hexagonal NbP (niobium monophosphide) (space group P6₃/mmc) by r²SCAN (remark: doubtful: it includes the strain energy of another functional's geometry) => E − E(I41md) 72.57 meV per atom